DFT results

Task: estimate the PBE0@PBE result for Al<sub>4</sub>SSe<sub>2</sub>Te [P3m1].
Answer: computed bandgap energy 1.87 eV